Computed values

Compound; Symmetry; System; Functional; Remark; Result
Ca5Au4Mg; P4/mmm, tetragonal; -; rSCAN; -; density of states within about 0.2 eV of the Fermi energy 0.658 states/eV per atom
HgZn3Se4; P-4m2, tetragonal; -; HSEsol; -; volume per atom 24 Å³/atom
TaRu5Si4; P4/mmm, tetragonal; -; r2SCAN meta-GGA; -; "unit cell dimension a 2.912 Å; c 15.31 Å; volumetric mass density 10.21 g/cm³; mean nearest-neighbour (NN) spacing 2.515 Å"
InGaAl2BSb5; Cm, monoclinic; -; PET-OMAD-S (machine-learned potential); -; volume per atom 27 Å³/atom
Cr2FeNi3; P4/mmm, tetragonal; -; RPA@PBEsol; doubtful: it includes the strain energy of another functional's geometry; ΔHf 0.0 eV atom⁻¹
Y2InAlN4; C2/m, monoclinic; -; r2SCAN meta-GGA; -; "polycrystalline transverse sound velocity 3.765 km s⁻¹; θD from the mean sound velocity 538.6 K"
Ba2GeS3; C2/c, monoclinic; on the lattice of Sr2GeS3; SOGGA; -; median of the optical transition energies 4.527 eV
CeIn2; Cmmm, orthorhombic; -; HSE06 hybrid DFT; -; magnetization M 0.0 μB per atom
C8H7BrO2; P-1; at 2 GPa; GAM; -; electron effective mass 5.86 m0
Sr5CaCd4; P4/mmm, tetragonal; -; DFT (PBEsol); -; volume per atom 34 Å³/atom
nitrous oxide; Pnma, orthorhombic; at 2 GPa; DFT-LDA; doubtful; electron effective mass 4.63 m0
TaNb2MoW12; Fmmm; -; r2SCAN+SOC; -; density of states within about 0.4 eV of the Fermi energy 0.385 states/eV per atom